First-principles data

When Ga<sub>7</sub>Ge<sub>13</sub>Te<sub>80</sub> glass (at.%) is calculated with r2SCAN+rVV10 (remark: a learned potential made the glass), the mass density is 5.50 g/cm^3.
We ran r²SCAN on glassy Ti<sub>59</sub>Zr<sub>24</sub>Co<sub>17</sub> (at.%) (remark: a learned potential made the glass) and found that its mass density is 5.74 g/cm^3.
We ran r2SCAN+rVV10 on amorphous Sn57Ga34In9 oxide (remark: a learned potential made the glass) and found that its mass density is 6.240 g/cm^3, its E-modulus is 128.270 GPa, its mean number of nearest neighbours around a cation is 5.450, its mean bond distance is 2.027 Å and its formation energy is -1.831 eV/atom.
We ran r2SCAN+rVV10 on Ge<sub>8</sub>Te<sub>27</sub>Se<sub>65</sub> glass (at.%) (remark: a learned potential made the glass) and found that its mass density is 4.714 g/cm^3, its E-modulus is 14.130 GPa, its CN_avg is 2.236, its mean bond distance is 2.493 Å and its formation energy is 0.025 eV/atom.
When (La<sub>2</sub>O<sub>3</sub>)<sub>0.183</sub>(TeO<sub>2</sub>)<sub>0.817</sub> glass is calculated with r2SCAN+rVV10 (remark: a learned potential made the glass), the mass density is 5.63 g/cm^3.
We ran r2SCAN+rVV10 on (B<sub>2</sub>O<sub>3</sub>)<sub>0.552</sub>(Al<sub>2</sub>O<sub>3</sub>)<sub>0.172</sub>(MgO)<sub>0.276</sub> glass (remark: a learned potential made the glass) and found that its mass density is 2.281 g/cm^3, its E-modulus is 59.205 GPa, its mean number of nearest neighbours around a cation is 3.637, its mean bond distance is 1.621 Å and its formation energy is -2.734 eV/atom.
We ran r²SCAN on amorphous Fe71B18Zr11 (remark: a learned potential made the glass) and found that its mass density is 7.25 g/cm^3.
We ran r2SCAN+rVV10 on (HfO<sub>2</sub>)<sub>0.824</sub>(Ta<sub>2</sub>O<sub>5</sub>)<sub>0.176</sub> glass (remark: a learned potential made the glass) and found that its mass density is 8.831 g/cm^3, its E-modulus is 132.597 GPa, its mean number of nearest neighbours around a cation is 6.213, its mean bond distance is 2.067 Å and its formation energy is -3.477 eV/atom.
When glassy Ni<sub>66</sub>Si<sub>8</sub>B<sub>15</sub>P<sub>11</sub> (at.%) is calculated with r²SCAN (remark: a learned potential made the glass), the mass density is 7.47 g/cm^3.
When Si<sub>37</sub>Se<sub>63</sub> glass (at.%) is calculated with r2SCAN+rVV10 (remark: a learned potential made the glass), the mass density is 3.293 g/cm^3, the E-modulus is 17.284 GPa, the CN_avg is 2.740, the mean bond distance is 2.297 Å and the formation energy is -0.357 eV/atom.
We ran r2SCAN+rVV10 on (SnO<sub>2</sub>)<sub>0.889</sub>(In<sub>2</sub>O<sub>3</sub>)<sub>0.111</sub> glass (remark: a learned potential made the glass) and found that its mass density is 6.54 g/cm^3.
We ran r²SCAN on glassy Zr<sub>62</sub>Ti<sub>12</sub>Si<sub>26</sub> (at.%) (remark: a learned potential made the glass) and found that its mass density is 5.78 g/cm^3.
When As<sub>19</sub>Sb<sub>33</sub>Te<sub>48</sub> glass (at.%) is calculated with r2SCAN+rVV10 (remark: a learned potential made the glass), the mass density is 5.738 g/cm^3, the E-modulus is 22.410 GPa, the CN_avg is 2.717, the mean bond distance is 2.808 Å and the formation energy is 0.043 eV/atom.
We ran r²SCAN on glassy Fe<sub>78</sub>Co<sub>9</sub>B<sub>13</sub> (at.%) (remark: a learned potential made the glass; some cells are partly ordered) and found that its mass density is 7.54 g/cm^3.
When Ge<sub>23</sub>Te<sub>66</sub>Se<sub>11</sub> glass (at.%) is calculated with r2SCAN+rVV10 (remark: a learned potential made the glass), the mass density is 5.26 g/cm^3.
When (ZrO<sub>2</sub>)<sub>0.553</sub>(Ta<sub>2</sub>O<sub>5</sub>)<sub>0.176</sub>(MgO)<sub>0.189</sub>(Y<sub>2</sub>O<sub>3</sub>)<sub>0.082</sub> glass is calculated with r2SCAN+rVV10 (remark: a learned potential made the glass), the mass density is 6.051 g/cm^3, the E-modulus is 114.701 GPa, the mean number of nearest neighbours around a cation is 6.054, the mean bond distance is 2.098 Å and the formation energy is -3.416 eV/atom.